Calculated properties

Calculations on LuHgPb in P6_3/mmc with LDA yield a calculated electronic band gap of 0.00 eV.